First-principles data

Formula & Space group & System & Theory & Remark & Result \\
\hline
barite (BaO4S) & - & - & DD-r²SCANH & - & computed maximum gap around the Fermi energy 10.37 eV; computed ε(lowest unoccupied) − ε(highest occupied) 10.37 eV \\
trigonal Au2CuNi3Sn6 & P-31m & (10-10) slab, 6.1 Å slab & r²SCAN & - & surface energy γ 1.01 J m⁻² \\
monoclinic O6ThTiZr & Cm & (0 1 0) slab, 5.8 Å slab & HSE & - & computed energy gap 5.04 eV \\
monoclinic Ag4S2Se3Te & Cm & - & BEEF-vdW & - & R(589 nm) 48.07 %; refractive index at a wavelength of 589 nm 2.981; extinction coefficient at 589 nm 2.667; refractive index at a wavelength of 193 nm 1.187; extinction coefficient at 193 nm 1.487 \\
orthorhombic C3GeSi3Sn & Amm2 & arsenic dopant on a carbon site (AsC) (4-fold site), site fraction 1/12 & r²SCAN+D3(BJ)-ATM & - & energy of substitution 1.49 eV \\
La5AlSe8 & I-4 & neutral Se vacancy (site 2 of 2), 28-atom cell, from the pure elements & DFT-LDA & doubtful: it includes the strain energy of another functional's geometry & E_f 3.80 eV \\
tetragonal Sc2ZnZr & P4/mmm & (1 1 0) slab, 6.8 Å slab & HISS & - & DOS within ~0.2 eV of EF 1.117 states/eV per atom \\
trigonal CGa2NTi4 & P-3m1 & vanadium dopant on a titanium site (next to 3 C), site fraction 1/16 & r²SCAN & - & DOS within ~0.4 eV of EF 0.391 states/eV per atom \\
MgO3Si post-perovskite & - & arsenic dopant on a magnesium site (AsMg), site fraction 1/6 & r²SCAN+rVV10 & - & total magnetization of the cell 1 μ_B; maximum local spin moment 0.275 μ_B \\
CsAuSe3 & C2/c & (010) surface, 13.1 Å film & DFT-LDA & doubtful: it includes the strain energy of another functional's geometry & surface energy γ 0.30 J m⁻² \\
orthorhombic Au2BiIn & Pmmn & - & r²SCAN & - & DOS within ~0.4 eV of EF 0.369 states/eV per atom \\
ZrS2 & R-3m & - & r²SCAN+D3(BJ)-ATM & - & V/N 23.5 Å^3/atom \\
orthorhombic MoNiRuW & Pmm2 & titanium dopant on a molybdenum site (TiMo), site fraction 1/8 & r²SCAN & - & energy of substitution -0.85 eV \\
tetragonal CuHfPt6 & P4/mmm & nickel dopant on a copper site (NiCu), site fraction 1/4 & GGA-PBEsol & - & energy of substitution 0.33 eV \\
CsO3 & P21/c & (100) surface, 11.6 Å film & GGA-PBEsol & - & mean distance to the closest neighbouring atom 1.766 Å; z_max − z_min of the slab's atomic positions 8.978 Å; closest atom–atom distance 1.335 Å \\
monoclinic C2HfN2Ta4 & C2/m & - & PET-OMAD-S (machine-learned potential) & - & formation enthalpy -0.98 eV atom⁻¹ \\
Hg2Yb & - & (11-20) surface slab, thickness ≈ 10 Å, Mg substituted for the outermost Hg & HSE & doubtful & DOS within ~0.2 eV of EF 0.709 states/eV per atom \\
Ti5AuIn4 & P4/mmm & neutral H interstitial, 40-atom cell & optB88-vdW & - & DOS within ~0.4 eV of EF 0.886 states/eV per atom \\
trigonal BaI2 & P31m & sulfur dopant on an iodine site (SI) (4-fold site), site fraction 1/18 & r²SCAN & - & unit-cell edge length a 9.184 Å; cell parameter along the c axis 5.198 Å; mean distance between the dopant and its 4 nearest neighbours 3.198 Å; change in average atomic volume -1.821 % \\
trigonal O14Ru3Sr6 & P3 & - & r²SCAN & not the ground state & maximum local spin moment 1.743 μ_B \\
In4SnTe5 & I4/mmm & (100) surface, 4.4 Å film & HSE & doubtful: it includes the strain energy of another functional's geometry & surface energy γ 0.10 J m⁻² \\
cubic Cl6Rb2Se & Fm-3m & sulfur dopant on a selenium site (SSe), site fraction 1/4 & HSE & doubtful: it includes the strain energy of another functional's geometry & energy of substitution 1.39 eV \\
HfCoGe & P4/nmm & Si substituting for Ge, 1 in 8 & SCAN & doubtful: it includes the strain energy of another functional's geometry & energy of substitution -0.43 eV \\
tetragonal CsNa2RbSe2 & P4mm & lead dopant on a sodium site (PbNa), site fraction 1/8 & HSE & - & computed maximum gap around the Fermi energy 1.338 eV; computed ε(lowest unoccupied) − ε(highest occupied) 0.820 eV; total magnetization of the cell 1 μ_B; maximum local spin moment 0.249 μ_B \\
inverse Heusler CoMn2Sb & - & (1 1 0) slab, 4.2 Å slab & DFT-LDA & - & DOS within ~0.2 eV of EF 0.836 states/eV per atom; degree of spin polarisation around EF -30.69 %; maximum local spin moment 4.049 μ_B \\
trigonal Ba3O9ScTi2 & P-3m1 & - & GGA-PBEsol & - & DOS within ~0.4 eV of EF 0.554 states/eV per atom; degree of spin polarisation around EF -13.99 %; maximum local spin moment 0.083 μ_B \\
orthorhombic FeNiTi4 & Cmmm & (1 0 0) slab, 8.4 Å slab & r²SCAN & - & computed energy gap 0.00 eV \\
tetragonal CuPtZr4 & I422 & (1 0 0) slab, 6.6 Å slab & r²SCAN & - & surface energy γ 1.88 J m⁻² \\
orthorhombic AsNV3 & Cmcm & (1 1 0) slab, 11.7 Å slab & HSE & - & work function Φ 3.85 eV \\
tetragonal AgLiNi4Zr4 & P4/m & - & HSE03 & - & DOS within ~0.4 eV of EF 0.564 states/eV per atom \\
PtCoO2 & R-3m & Cu substituting for Pt, 1 in 7 & GGA-PBEsol & - & energy of substitution 0.17 eV \\
cubic CuInMgPt & F-43m & - & DFT-LDA & doubtful: it includes the strain energy of another functional's geometry & formation enthalpy -0.42 eV atom⁻¹ \\